HISS gives N_O in a-InGaZnO$_4$ (original O-site coordination: 1 Ga + 2 Zn at 1.83, 1.93 and 1.96 Å, respectively) (remark: a learned potential made the glass; not checked against measurements, and a related check on crystals missed; a single hole may be bound too weakly; one site in one model) a (0/-) thermodynamic transition level below the conduction band edge of 0.83 eV and a (0/-) thermodynamic transition level above the valence band edge of 2.66 eV.